DFT results

| crystal | symmetry | functional | energy of formation [eV per atom] |
|---|---|---|---|
| Mg2PbI6 | C2/m | r2SCAN+rVV10 | -1.3 |